Nb₃In in Pm-3n, cubic, zirconium dopant on an indium site, substituted fraction x = 1/8 by r2SCAN meta-GGA => near-Fermi-level density of states (DOS, window half-width ≈ 0.4 eV) 1.122 states/eV per atom
Ge₃C₂ in I-4m2, tetragonal, indium dopant on a germanium site (site 1 of 4), x_In = 16.7% by DFT-LDA => near-Fermi-level density of states (DOS, window half-width ≈ 0.4 eV) 0.163 states/eV per atom
TiAg2Ga in P4/mmm by HSE06 hybrid DFT => near-Fermi-level density of states (DOS, window half-width ≈ 0.4 eV) 0.408 states/eV per atom, spin polarisation of the electronic states near the Fermi level 2.95 %, largest single-site spin moment (m_max) 1.089 μB
TiMn2Al in P4/mmm, neutral Ti-on-Al antisite, 32-atom cell by r2SCAN meta-GGA (remark: doubtful) => near-Fermi-level density of states (DOS, window half-width ≈ 0.4 eV) 0.638 states/eV per atom, spin polarisation of the electronic states near the Fermi level -36.95 %, net spin magnetization integrated over the cell 27.01 μB, largest single-site spin moment (m_max) 2.618 μB
Co6Hf2ZrSi6 in Fmmm, Bi substituting for Si (site 2 of 2), 1 in 18 by MS1 => near-Fermi-level density of states (DOS, window half-width ≈ 0.4 eV) 0.442 states/eV per atom
Hf₂ZrRh in P4/mmm, tetragonal by BEEF-vdW => near-Fermi-level density of states (DOS, window half-width ≈ 0.4 eV) 1.005 states/eV per atom
Pt₄SSe₅Te₂ in P3m1, trigonal, phosphorus dopant on a selenium site (site 1 of 5), substituted fraction x = 1/15 by HSE03 => near-Fermi-level density of states (DOS, window half-width ≈ 0.4 eV) 0.195 states/eV per atom
Ba₂Ag₄Sn₃Bi in P-4m2, tetragonal, antimony dopant on a tin site (4-fold site), substituted fraction x = 1/12 by r2SCAN meta-GGA => near-Fermi-level density of states (DOS, window half-width ≈ 0.4 eV) 0.440 states/eV per atom
Hf2VSi2Ge in Cmmm by optB86b-vdW => near-Fermi-level density of states (DOS, window half-width ≈ 0.4 eV) 0.753 states/eV per atom
LaCr₂Si₂C in P4/mmm, tetragonal by DFT (PBEsol) => near-Fermi-level density of states (DOS, window half-width ≈ 0.4 eV) 0.742 states/eV per atom
TiTaRuCo₅ in Pmm2, orthorhombic, neutral vacant titanium site, 32 atoms per supercell by r2SCAN+rVV10 => near-Fermi-level density of states (DOS, window half-width ≈ 0.4 eV) 0.787 states/eV per atom, spin polarisation of the electronic states near the Fermi level -69.63 %, net spin magnetization integrated over the cell 24.86 μB, largest single-site spin moment (m_max) 1.664 μB
Cu₁₁Sb₃ in Pm, monoclinic, cobalt dopant on a copper site (site 6 of 6), substituted fraction x = 1/22 by HSE06 hybrid DFT => near-Fermi-level density of states (DOS, window half-width ≈ 0.4 eV) 0.177 states/eV per atom, spin polarisation of the electronic states near the Fermi level -2.26 %, largest single-site spin moment (m_max) 1.966 μB
Mg₃NiPd₂Ga₃ in P-62m, hexagonal by DFT-LDA (remark: doubtful) => near-Fermi-level density of states (DOS, window half-width ≈ 0.4 eV) 0.394 states/eV per atom
Ba₃Nb₂O₇ in I4/mmm, tetragonal, iron dopant on a niobium site, substituted fraction x = 1/4 by r2SCAN+rVV10 => near-Fermi-level density of states (DOS, window half-width ≈ 0.4 eV) 0.188 states/eV per atom, spin polarisation of the electronic states near the Fermi level -44.09 %, net spin magnetization integrated over the cell 3.723 μB, largest single-site spin moment (m_max) 3.653 μB
TaMoRu5Co in I4mm by DFT (PBEsol) => near-Fermi-level density of states (DOS, window half-width ≈ 0.4 eV) 1.011 states/eV per atom, enthalpy of mixing ΔH_mix from the P4/mmm end members Ta₂Ru₅Co and Mo₂Ru₅Co -3.611 meV per atom
Ni3InN in Pm-3m by HSE12 => near-Fermi-level density of states (DOS, window half-width ≈ 0.4 eV) 0.163 states/eV per atom
Zr₆RhSb₂ in P31m, trigonal, neutral hydrogen interstitial defect, 27 atoms per supercell by DFT (PBEsol) => near-Fermi-level density of states (DOS, window half-width ≈ 0.4 eV) 0.752 states/eV per atom
Ag₆GaAl in P4/mmm, tetragonal, neutral oxygen interstitial defect, 32 atoms per supercell by r2SCAN+D3(BJ)-ATM => near-Fermi-level density of states (DOS, window half-width ≈ 0.4 eV) 0.262 states/eV per atom
InGaAs₂ in Amm2, orthorhombic, tin dopant on an arsenic site (next to 1 As and 5 In), substituted fraction x = 1/24 by HSE06 hybrid DFT => near-Fermi-level density of states (DOS, window half-width ≈ 0.4 eV) 0.260 states/eV per atom
FeCu₂Al₄ in I4/mmm, tetragonal, silicon dopant on an aluminum site, substituted fraction x = 1/20 by DFT (PBEsol) => near-Fermi-level density of states (DOS, window half-width ≈ 0.4 eV) 0.449 states/eV per atom
NbCu₂ in Immm, orthorhombic by WC => near-Fermi-level density of states (DOS, window half-width ≈ 0.4 eV) 0.542 states/eV per atom
1T-PtTe₂, sodium dopant on a platinum site, substituted fraction x = 1/9 by HSE06 hybrid DFT => near-Fermi-level density of states (DOS, window half-width ≈ 0.4 eV) 0.339 states/eV per atom
AuAg2In in I4/mmm by HLE17 => near-Fermi-level density of states (DOS, window half-width ≈ 0.4 eV) 0.294 states/eV per atom
WTi₂O₆ in C222, orthorhombic, niobium dopant on a tungsten site, substituted fraction x = 1/4 by DFT (PBEsol) => near-Fermi-level density of states (DOS, window half-width ≈ 0.4 eV) 0.512 states/eV per atom, spin polarisation of the electronic states near the Fermi level 7.51 %, net spin magnetization integrated over the cell 3.86 μB, largest single-site spin moment (m_max) 0.297 μB
Sc₆Pb₂S in P-3m1, trigonal by HSE06 hybrid DFT => near-Fermi-level density of states (DOS, window half-width ≈ 0.4 eV) 0.733 states/eV per atom
SrMoNiP2 in I-4m2, neutral Ni vacancy, 25-atom cell by MS-B86bl => near-Fermi-level density of states (DOS, window half-width ≈ 0.4 eV) 0.481 states/eV per atom
Mg₃Y₃IrCuZn in P3, trigonal by N12 => near-Fermi-level density of states (DOS, window half-width ≈ 0.4 eV) 0.788 states/eV per atom
Au3SnSb2 in I4/mmm, neutral Au vacancy (next to 5 Sb and 1 Sn), 30-atom cell by DFT (PBEsol) => near-Fermi-level density of states (DOS, window half-width ≈ 0.4 eV) 0.415 states/eV per atom
Ta₃V₇Ge₆ in P-62m, hexagonal, neutral tantalum on the vanadium site (5-fold site), 32 atoms per supercell by DFT (PBEsol) => near-Fermi-level density of states (DOS, window half-width ≈ 0.4 eV) 0.719 states/eV per atom
Ca₂Au₄AgGa₃ in P-4m2, tetragonal by HSE06 hybrid DFT => near-Fermi-level density of states (DOS, window half-width ≈ 0.4 eV) 0.339 states/eV per atom
SrLa₃Au₄ in P4/mmm, tetragonal, neutral vacant lanthanum site (site 1 of 3), 32 atoms per supercell by HSE06 hybrid DFT => near-Fermi-level density of states (DOS, window half-width ≈ 0.4 eV) 0.654 states/eV per atom
Mg6Ir2Ag in P-3m1 by r2SCAN+SOC => near-Fermi-level density of states (DOS, window half-width ≈ 0.4 eV) 0.373 states/eV per atom